Simulation summary

Within r2SCAN meta-GGA, the (110) surface of FrK2As (space group Fm-3m) (8.8 Å film) is found to have a γ_surf of 0.31 J/m².